First-principles data

TASK on r2SCAN geometries run on Cu-doped CdTe (F-43m, 9.0×10²⁰ cm⁻³, 6.25% of Cd sites substituted), periodic array of neutral dopants, at the undoped r2SCAN+rVV10 lattice, no spin-orbit coupling (remark: not checked against measurements) finished: Cu character at the bottom of the conduction band = 1.9 %, spin splitting at the bottom of the conduction band (E_minority − E_majority) = -0.005 eV